DFT results

- Sr2PdZn3Ga4 (P-4m2, no. 115): r2SCAN meta-GGA Ga 4p electron count per atom (filled states) 2.8, centre of gravity of the occupied Ga 4p states with respect to the Fermi energy -2.48 eV